Computed values

DFT (r2SCAN) run on O interstitial in amorphous In-Ga-Zn-O (In:Ga:Zn = 4:1:1), charge -2, as an oxide ion, with O bonded to Ga at 1.91 Å, In at 2.10 Å, In at 2.20 Å (remark: a learned potential made the glass) finished: highest defect-mode frequency in the harmonic, fixed-host approximation = 567 1/cm, atoms-in-molecules (AIM) charge on that oxygen atom = -1.32 e
CCSD(T)//ωB97X-D3(BJ) run on the gas-phase dissociative ionization e⁻ + As(NMe2)2 → As(NMe2) + NMe2⁺ (rearranged) + 2 e⁻ (remark: not checked against measurements; a ground state's spin is unsure) finished: Eth (thermochemical, 0 K) = 8.12 eV
DFT (PBEsol) run on amorphous InGaZnO₄ with 6.9 OH/nm², band of the Ga-O stretch of O bonded to Ga and W (mixed with the W-O stretch of O bonded to Ga and W; one mode per cell) at the reacting site after the step O-H* + O-WF5* → (O)2WF4* + HF (earlier: WF6 binds at O-H and loses F as HF), slab model with a cell area of 1.2 nm² (remark: not checked against measurements; one small patch, and a learned potential made the glass; the product may have lower forms) finished: IR band intensity per simulation cell (electric field along the surface normal) = 11 km/mol
RPBE on rescaled rev-vdW-DF2 geometries run on atomic S adsorbate on the Mo(100) slab, 1.3 S/nm², most stable site (remark: the same calculation in rev-vdW-DF2 missed its lab check on pure metals) finished: ΔE_S = E(S*) − E(*) − [E(H₂S, gas) − E(H₂, gas)] = -2.88 eV
r²SCAN+rVV10 run on V single atom on defective free-standing 1H-MoSe₂ monolayer with a seven-atom vacancy (1 Mo + its 6 Se neighbours) (remark: not checked against measurements; the top is a crossing of two electronic states; the empty opening is metastable; leaving the opening costs more) finished: Eb for penetration through the sheet, from the most stable site = 0.99 eV
DFT (r2SCAN) run on ScN (scandium nitride) (Fm3̄m), (211) facet, 15.6 Å slab cut with a step profile, in-plane cell lengths 6.36 and 7.79 Å, N lying 0.03 Å inward of the outermost atom (remark: may depend on the slab's thickness) finished: QTAIM atomic charge = -1.72 e, minimum N-Sc distance = 1.988 angstrom
rev-vdW-DF2 run on the reaction MoCl4* → MoCl3* + Cl* on Si-terminated Mo5Si3(110) (remark: this method puts whole depositions too far uphill; a bond is so stretched that an adsorbate may be little more than its pieces) finished: reaction energy with each species adsorbed separately = -1.36 eV
LAK on r²SCAN geometries run on amorphous gallium zinc oxide with an atomic Ga:Zn ratio of 1:1, Ga atom (bonded to 5 O; to 4 O without the defect; 3.21 Å from the defect) at interstitial H (charge -1; as H on metal; nearest metals Ga at 1.5 Å, Zn at 2.8 Å, Zn at 2.9 Å, Ga at 3.1 Å and Ga at 3.2 Å) (remark: such values missed their lab check; a learned potential made the glass; usually not the lowest form at this charge) finished: ⁷¹Ga quadrupole coupling C_Q (eQV_zz/h) = -15.8 MHz
harmonic transition-state theory on r²SCAN+rVV10//rev-vdW-DF2 run on reaction Ru(hfac)2(CO)2* → Ru(hfac)2(CO)* + CO* on Ru(0001) precovered with 3.8 CO per nm², 1.59 nm² cell, hfac: hexafluoroacetylacetonate (remark: the same calculation in rev-vdW-DF2 missed its lab check on clean surfaces' barriers; may be too fast, as any rise to the separated fragments isn't counted) finished: log₁₀ of the forward rate constant kf (s⁻¹) at 200 °C = 11.5, log₁₀ of the forward rate constant kf (s⁻¹) at 300 °C = 11.8, log₁₀ of the forward rate constant kf (s⁻¹) at 400 °C = 12.0
DD-PBE0 on HSE06 geometries run on alpha-quartz silica (P3₂21), potassium interstitial (Kᵢ), charge 0, spin 1/2, about C1 symmetry, nucleus: O with 2 Si at 1.60 to 1.75 Å and 1 K at 2.76 Å, 1.75 Å from the atom with the most spin (remark: this charge is never the stable one) finished: isotropic hyperfine parameter a for ¹⁷O = -120 MHz, ¹⁷O anisotropic HFCC A_aniso (A∥ = A_iso + 2A_aniso) = -19.3 MHz, ¹⁷O quadrupole coupling constant = -4.10 MHz, Voronoi atomic spin population ρ = 0.132 electrons
RPBE + harmonic transition-state theory on rescaled rev-vdW-DF2 geometries and vibrations run on inward diffusion of N at the Rh(100) surface, the most weakly bound atom of an adsorbed layer of 10.4 N atoms/nm² (6 per cell), with the others left on the surface, from its most stable site on the surface to that up to 2.15 Å deep (remark: not checked against measurements; metastable, as a structure with two adatoms bonded lies lower; a lower route may have been missed) finished: common logarithm of the first-order rate constant (s⁻¹) at 200 °C = 5.3, common logarithm of the first-order rate constant (s⁻¹) at 300 °C = 6.6, common logarithm of the first-order rate constant (s⁻¹) at 400 °C = 7.6
rev-vdW-DF2//r²SCAN+rVV10 run on m-HfO₂(1̄11) fluorinated to 18.3 F per nm², reaction Hf(NMe3)2* + 4 F* → Hf vacancy + HfF4(NMe3)2(g) at a top Hf atom (originally bonded to 6 F; already out on the surface, 6.3 Å from its lattice site), surface: rebuilt, cell area: 1.31 nm² (remark: not checked against measurements; includes a rearrangement of the surface; the surface has many rebuilt forms, and lower ones may exist; the surface is metastable, as it has a lower form) finished: E_des of the etch product = 2.82 eV
DFT (r2SCAN) run on Sn-doped tetragonal Hf₀.₅Zr₀.₅O₂ (P42/nmc) with 6.25% of the cation sites substituted, polar-phase (111) in-plane lattice, ε∥ = -2%, this phase in its lowest-energy epitaxial orientation, single quasirandom Hf₁₅Zr₁₅Sn₂O₆₄ supercell (remark: the same calculation in r2SCAN+rVV10 missed its lab check; the tetragonal cell is distorted, and is tetragonal only on average) finished: mean static dielectric constant at fixed strain = 42.6, strain-clamped static relative permittivity normal to the film, c axis at about 55° to the normal = 52.2, smallest eigenvalue of the static εr tensor at zero strain change = 16.5, intermediate principal component of the static permittivity tensor (clamped) = 39.4, maximum principal static dielectric constant, strain-clamped = 71.9
RPBE ΔSCF on r²SCAN+rVV10 geometries run on clean (111) surface of platinum, Cl atom (bonded to 3 Pt of the surface) of reacted HCl (split into Cl (on Pt) and H (on Pt)), adsorbed at a surface density of 0.94 × 10¹⁴ per cm² (remark: not checked against measurements; other products may be lower) finished: Cl 2p3/2 BE shift (after adding the work function of the surface without adsorbates, reference: Cl attached to H in HCl vapor) = -3.31 eV
HSE06 at r²SCAN's lattice run on α-alumina, oxygen-hafnium pair (Oᵢ–Hf(Al)), charge +2, C1 symmetry, local vibrational mode: the only one, mainly a stretch of O-O (remark: its lab check passed, but had no case like this) finished: harmonic frequency = 1159 1/cm
RPBE run on diffusion of the interstitial B along the Σ7 (321)[-111] symmetric tilt grain boundary in CsCl-type RuAl (remark: not checked against measurements) finished: ΔEm ([1̄11]) = 0.96 eV, ΔEm ([14̄5]) = 2.38 eV, migration barrier along the easiest direction, referenced to bulk = -0.34 eV, migration barrier in the easiest direction minus the bulk's, plus the segregation energy = -1.65 eV
PBEsol + Landauer transport run on (325̄4) boundary between twin-related grains of WC-type TaN (remark: the same calculation in r2SCAN missed its lab check on pure metals' clean boundaries; sensitive to the cell, as the crystal has few channels; its magnetic state is unsure) finished: spin-resolved specific resistance (spin up) = 64.4 fΩ m², spin-resolved specific resistance (spin down) = 64.4 fΩ m²
PBEsol on rescaled r²SCAN geometries (VASP) run on Al₃Sc (scandium trialuminide) (Pm3̄m), Cu substituting for Sc at the (111) coherent twin boundary, mirror-related twin domains (remark: not checked against measurements; the reference site may not be converged) finished: segregation energy at the site closest to the fault plane (negative = bound) = -0.135 eV, ΔE_seg (most favorable site near the fault, negative = segregation favored) = -0.213 eV
PBEsol ΔSCF on r²SCAN+rVV10 geometries run on hydroxylated hexagonal La2O3(0001), with 10.0 OH per nm², O atom (bonded to H and C; donating an H bond to O) of intact adsorbed acetic acid, coverage 0.83 per nm² (remark: not checked against measurements; one of several forms of this termination; the surface is metastable, as it has a lower form; at best metastable, as a reacted form is lower; a bond of the surface opens; a little less sure, as it converged slowly) finished: ΔBE(O 1s) vs. O bonded to H and C in AcOH(g) = -4.51 eV
r²SCAN+rVV10 run on H-terminated Ge(111) (one H per surface Ge atom), etch step (*Ge)SiBr3 + H2O(g) → *GeH + SiBr3(OH)(g) (H2O breaking the last Si-Ge back bond), lateral cell size: 1.25 nm² (remark: its k-points omit Γ, so the gap may be too wide) finished: E_LUMO − E_vac of the slab (after the step, any gaseous product desorbed) = -3.20 eV
r²SCAN+rVV10 run on α-PdCl₂(110) surface, reaction Pd(CH3CN)2* + 2 Cl* → Pd vacancy + PdCl2(CH3CN)2(g) at a top Pd atom (originally bonded to 4 Cl), in-plane supercell area: 1.55 nm2 (remark: not checked against measurements; a state may be metastable) finished: E_des of the etch product = 3.20 eV
hybrid DFT (HSE06) run on Ge_3≡Ge• with added OH near the interface of HfO₂ on Ge(001), 0.6 Å inside the Ge from interface 2, where its bottom (001) surface meets HfO₂ (remark: one site in one model; a metastable level; a lower structure may be missing; the passivant also bonds to other atoms; the passivant doesn't stay bonded at the defect; the defect moves or rebonds away from this site; this method missed its lab check) finished: E(-1/-2) − EV, with EV of Ge = 0.47 eV
DD-PBE0 on HSE06 geometries run on monoclinic hafnium oxide (P2₁/c), zirconium-barium pair (ZrHf–BaHf), charge -1, spin 1/2, about C1 symmetry, nucleus: Hf with 7 O at 1.98 to 2.31 Å, 2.29 Å from the atom with the most spin (remark: this charge is never the stable one) finished: Voronoi atomic spin population ρ = -0.012 electrons
hybrid DFT (HSE06) run on zinc-blende ZnS (F4̄3m), sulfur on the zinc site (SZn), net magnetization 0 μB (q = 0), 1 μB (q = -1) (remark: the carrier changes its orbital on the way; one vibration describes it poorly; from an extrapolated curve; such barriers missed their lab check, and real ones can be far lower) finished: Eb,n (classical, CC diagram, q = 0 before capture) = 0.00 eV
PBEsol ΔSCF on r²SCAN geometries run on metal-insulator-metal stack (amorphous Al₂O₃, TiN(001) electrodes, O excess of 5.2 atoms/nm²), Al atom (bonded to 4 O at 1.70 to 1.79 Å; bonded to the added O; 2.8 Å into the amorphous Al2O3 from the electrode's outer plane) at interstitial O (1.7 Å into the amorphous Al2O3 from the electrode's outer plane) in a stack (remark: atoms' shifts narrowly missed their lab check; one small model of the interface; the stack has a lower, rebuilt form; includes a wider rearrangement of the stack; atoms move off their sites; the oxide's binding energies are probably too high) finished: Al 2p BE (vs. EF, calibrated to one measured line) = 73.42 eV
hybrid DFT (HSE06) run on monoclinic ZrO2 (P21/c), La on Zr's site next to a vacancy of O, charge +2, spin 1/2, on the O site with 3 Zr at a mean 2.09 Å, about C1 symmetry, nucleus: Zr with 6 O at 1.98 to 2.15 Å, 2.15 Å from the atom with the most spin (remark: the isotropic part is numerically unsure by about 3 MHz; the isotropic part lacks core polarization) finished: ⁹¹Zr principal hyperfine coupling constant of smallest magnitude = 12.0 MHz, ⁹¹Zr principal hyperfine coupling constant of intermediate magnitude = 12.6 MHz, ⁹¹Zr hyperfine interaction tensor eigenvalue of greatest magnitude = 13.3 MHz
LAK on r²SCAN geometries run on amorphous gallium zinc oxide with an atomic Ga:Zn ratio of 5:1, O atom (bonded to 3 Ga; to 3 Ga and 1 Zn without the defect; 3.48 Å from the defect) at interstitial H (charge -1; as a hydroxyl; nearest metals Zn at 2.2 Å, Ga at 2.6 Å, Ga at 2.7 Å, Ga at 2.8 Å and Ga at 2.9 Å) (remark: such values missed their lab check; a learned potential made the glass; metals trap two of the electrons; includes a lasting rearrangement of the glass) finished: ¹⁷O quadrupole coupling constant (C_Q) = 4.11 MHz
DFT (LDA) run on (Y, P)-codoped t-HfO₂ (P42/nmc) with dopants on 3.12% and 3.12% of cation sites, respectively, fully relaxed Hf₃₀YPO₆₄ supercell, one special quasi-random structure (remark: not checked against measurements; the cell is held, and may deform if free) finished: tr(ε∞)/3 = 5.12
rev-vdW-DF2//r²SCAN+rVV10 run on clean (101̄0) face of InN, reaction Al(CH3)3(g) → Al(CH3)2* + CH3* (dissociative adsorption; Al(CH3)2 goes to the N atom and CH3 to the In atom) at two top atoms that face each other across a trough (bare In and bare N), 1.61 nm² simulation cell (remark: r2SCAN+rVV10 missed its lab check on barriers) finished: surface reaction barrier from the adsorbed reactant, E_act = -0.02 eV, ETS relative to separated reactants = -2.16 eV, ΔE‡_rev = 0.03 eV, effective energy barrier (largest climb from any state to any later state on the path) = 0.00 eV
r²SCAN+rVV10 run on β-Si₃N₄(0001) with NH₂ and NH coverages of 6.0 and 6.0 nm⁻², band of the symmetric C-H stretch of CH3 bonded to N (3 modes per cell) at the reacting site before the step N-Hf(NH2)(NMe2)2* + NH3 → N-Hf(NH2)2(NMe2)* + HNMe2 (earlier: Hf(NMe2)4 binds at N-H and loses NMe2 as HNMe2, then NH3 replaces the grafted group's NMe2 with NH2, releasing HNMe2), slab model with a cell area of 1.5 nm² finished: avg. bond length (stretching bonds) = 1.104 angstrom, Cartesian harmonic force constant k coupling the two atoms along their bond = 26.4 eV/Å²
HSE06 on r²SCAN geometries run on amorphous 5:1:3 indium-gallium-zinc oxide, O atom (bonded to 4 In; 3.99 Å from the defect) at an O vacancy holding one H (charge +1; as H on metal; the missing O was bonded to 3 In and 1 Zn; nearest metals Zn at 1.9 Å, In at 2.1 Å, In at 2.2 Å, In at 2.8 Å and Zn at 3.0 Å) (remark: such values missed their lab check; a learned potential made the glass) finished: ¹⁷O quadrupole coupling constant (C_Q) = -2.72 MHz
LAK ΔSCF on r²SCAN geometries run on amorphous indium zinc oxide with an atomic In:Zn ratio of 1:3, O atom (neighbours Zn at 1.91 Å (which has 4 O), Zn at 1.93 Å (4 O), In at 2.15 Å (4 O); 3.33 Å from the defect) at an O vacancy holding one H (charge -1; as H on metal; the missing O was bonded to 3 In and 1 Zn; nearest metals In at 1.6 Å, In at 2.0 Å, Zn at 2.3 Å, In at 2.7 Å and In at 3.6 Å) (remark: not checked against measurements; a learned potential made the glass; it may ionize in a larger cell; metals trap two of the electrons, and in HSE06 such forms are almost never as stable as charge +1; without the cell's charged background, about 0.2 eV higher per unit of positive charge) finished: XPS chemical shift ΔEb of the O 1s level relative to its mean in the defect-free film = -1.44 eV